* BeGeAsP(001) surface (space group I2_12_12_1, no. 24), outermost layer a half layer of As, subsurface BeGe, from the bulk band edges: HSE06 hybrid DFT ionization potential 5.69 eV
* C9H11Cu2N15(011) surface (space group P-1, no. 2), outermost layer N (out of HN), subsurface H, H, HN, H (out of HN) and C2H, from the bulk band edges: HSE06 hybrid DFT ionization potential 6.32 eV
* Ca3Al2P4(001) surface (space group C2/c, no. 15), outermost layer a half layer of Ca, subsurface Al, from the bulk band edges: HSE06 hybrid DFT ionization potential 4.08 eV
* Ba2Nd2Cu2Ti2O11(112) surface (space group P4/mmm, no. 123), outermost layer Cu, subsurface O (out of TiO2), a half layer of Ba2O2, 2 O, TiO (out of TiO2) and Nd2O, from the bulk band edges: r2SCAN meta-GGA (remark: 4f levels left out) ionization potential 4.66 eV
* ZnScInS4(001) surface (space group Imma, no. 74), outermost layer a half layer of Zn, subsurface In2S4, from the bulk band edges: r2SCAN meta-GGA ionization potential 6.58 eV
* Cu2InGaTe4(101) surface (space group I-42m, no. 121), outermost layer In, subsurface Te, from the bulk band edges: HSE06 hybrid DFT ionization potential 4.98 eV
* Zn2SnGeAs4(001) surface (space group I-4, no. 82), outermost layer a half layer of As, subsurface ZnSn, from the bulk band edges: r2SCAN meta-GGA ionization potential 5.03 eV
* La5Gd3O12(010) surface (space group P1, no. 1), outermost layer GdO3, subsurface La, from the bulk band edges: r2SCAN meta-GGA ionization potential 4.49 eV
* Ba2Ag2NiO2Se2(001) surface (space group I4/mmm, no. 139), outermost layer a half layer of Se, subsurface Ba, from the bulk band edges: r2SCAN meta-GGA ionization potential 4.85 eV
* LiCaGaN2 (space group P21/c), (100) surface, ending in LiGa over N, from the bulk band edges: HSE06 hybrid DFT ionization potential 4.10 eV
* Y2HfO5(001) surface (space group Cmcm, no. 63), outermost layer Y, subsurface O, from the bulk band edges: r2SCAN meta-GGA ionization potential 4.51 eV
* 57R-silicon carbide(10-11) surface, outermost layer SiC, subsurface SiC, SiC and Si2C2, from the bulk band edges: r2SCAN meta-GGA ionization potential 5.88 eV [measured: SiC (cubic, F-43m): ionisation energy 7 eV (photoemission threshold)]
* CaZrGeO5(100) surface (space group P-1, no. 2), outermost layer Ca, subsurface O, from the bulk band edges: r2SCAN meta-GGA ionization potential 4.68 eV
* C6H3Li2N3O7(101) surface (space group P2_1, no. 4), outermost layer O, subsurface Li and OH, from the bulk band edges: r2SCAN+rVV10 ionization potential 6.92 eV
* L-antimony(III) oxyfluoride(102) surface, outermost layer Sb, subsurface F, O (out of OF), a half layer of Sb and OF, from the bulk band edges: r2SCAN+rVV10 ionization potential 5.35 eV
* CsSbO2 (space group C2/c), (010) surface, ending in Cs over Sb, from the bulk band edges: r2SCAN meta-GGA ionization potential 3.64 eV
* Eu2GeB2O8(110) surface (space group Pbcn, no. 60), outermost layer O (out of GeO2), subsurface GeO (out of GeO2) and BO, from the bulk band edges: r2SCAN meta-GGA ionization potential 7.34 eV
* Ba6Ni5O15(10-11) surface (space group R32, no. 155), outermost layer O, subsurface BaNi, from the bulk band edges: r2SCAN+U ionization potential 4.26 eV
* Gd5V2O12(100) surface (space group C2, no. 5), outermost layer 2 Gd, subsurface 4 O, from the bulk band edges: HSE06 hybrid DFT ionization potential 3.93 eV
* wurtzite-stannite Cu2HgSiS4(120) surface, outermost layer Si, subsurface CuS, from the bulk band edges: r2SCAN meta-GGA ionization potential 5.34 eV
* Co4SnS8(100) surface (space group F-43m, no. 216), outermost layer 2 S, subsurface 2 Co, from the bulk band edges: r2SCAN meta-GGA ionization potential 5.92 eV
* MgCd3Te4 (space group Amm2), (001) surface, ending in half a plane of MgCd over 2 Te, from the bulk band edges: HSE06 hybrid DFT ionization potential 6.16 eV
* ordered Cd0.75Zn0.25S(110) surface (space group P-43m, no. 215), outermost layer CdZnS2, subsurface S, from the bulk band edges: r2SCAN meta-GGA ionization potential 6.36 eV
* MgNiO2(101) surface (space group I4_1/amd, no. 141), outermost layer NiO, subsurface MgO, from the bulk band edges: r2SCAN+U ionization potential 5.78 eV